monoclinic IrVSe₄ (iridium vanadium selenide) in Cm by r2SCAN+rVV10 => layer thickness between outermost nuclei 3.38 Å, layer strain when freed -0.5 %, layer spacing in the crystal 6.09 Å, shortest contact between layers 3.61 Å
orthorhombic YB (yttrium boride) in Cmcm by r2SCAN+rVV10 => layer thickness between outermost nuclei 3.10 Å, layer spacing in the crystal 6.46 Å, shortest contact between layers 4.01 Å
BaCaNi in P21/m by r2SCAN+rVV10 => layer thickness between outermost nuclei 5.23 Å, layer spacing in the crystal 8.20 Å, shortest contact between layers 4.46 Å
trigonal intermetallic NiPtBi in P3̄m1 by r2SCAN+rVV10 => layer thickness between outermost nuclei 5.43 Å, layer strain when freed 0.0 %, layer spacing in the crystal 8.30 Å, shortest contact between layers 3.68 Å